formula, space group, system, theory, remark, result, measured
Al₂BaF₁₀Sr, Imm2, -, PET-MAD-S 1.6+D3(BJ) (machine-learned potential), -, lowest ω_opt(Γ) (< 0 if imaginary) -121.0 1/cm, -
Mg₅RhZn, P4/mmm, -, PET-OMAD-S (machine-learned potential), without LO-TO splitting, ω_max(Γ) 297 1/cm, -
Li2NaTaSe2S2, Fmm2, -, DFT-PBEsol, -, formation enthalpy -1.04 eV atom⁻¹, -
CrCs₂I₆Na, P3̄m1, -, DFT (LDA), doubtful: it includes the strain energy of another functional's geometry, formation enthalpy -1.31 eV atom⁻¹, -
AlEu₂Zn₇, P4̄m2, -, DFT-HSE06, -, net spin moment 1.45 μ_B/atom, -
IrTa2Ge2, C2/m, -, DFT-r2SCAN, -, V/N 16.3 A^3/atom, -
SrCaMn8As4, P2/m, -, DFT-r2SCAN, "doubtful: the cells may be in different spin or electronic states, so their differences needn't come from the stated change", V/N 17.8 A^3/atom, -
Co₃O₃S₂Sr₂, Pbam, same cell size and shape as Sr₂Fe₃O₃S₂, DFT-r2SCAN, -, electronic DOS in a window of about ±0.4 eV centered on the Fermi energy 0.339 states/eV per atom; spin polarisation near the Fermi level -44.90 %; largest local magnetic moment (spin contribution) 2.388 μB, -
Ba6Re2N6O, R-3, "+1.6% biaxial strain in the (0001) plane, other dimensions held", DFT-r2SCAN, -, net spin moment 0.04 μ_B/atom, -
AtI₃N₄Zr₄, P1̄, -, r2SCAN+D3(BJ), -, calculated bandgap energy 1.43 eV, -
LaBiIn2O6, P-6m2, -, DFT-PBEsol, -, m_e* 0.49 m_0, -
O₅V₂, Pbam, -, DFT-r2SCAN, -, a 4.864 Å; unit-cell parameter b 12.11 Å; lattice constant c 3.231 Å; mass per unit volume 3.174 g/cm3; mean distance to the closest neighbouring atom 1.697 Å; shortest O nearest-neighbour distance 1.629 Å, O5V2 (Pmmn): density = 3367 kg/m³ (298 K)
Pb₁₁SiSn₂, R3m, -, DFT-r2SCAN, -, formation enthalpy 0.21 eV atom⁻¹, -
Cl₂F₁₂KRb, R3̄, -, DFT-HSE06, -, a 7.658 Å; lattice constant c 14.80 Å; mass per unit volume 2.807 g/cm3; mean distance to the closest neighbouring atom 1.923 Å; shortest F nearest-neighbour distance 1.771 Å; maximum first-shell F–neighbour separation r_max 1.772 Å, -
Ru6In5Sn, Cmmm, "+2% biaxial strain in the (001) plane, other dimensions held", DFT-r2SCAN, -, mean distance to the closest neighbouring atom 2.789 Å; shortest Sn nearest-neighbour distance 2.772 Å; maximum first-shell Sn–neighbour separation r_max 2.783 Å, -
BaMg₂O₈P₂, P3̄, biaxially strained by -1% in the (0001) plane, DFT-r2SCAN, doubtful, hole effective mass m_h* harmonically averaged over directions 8.610 m_0, -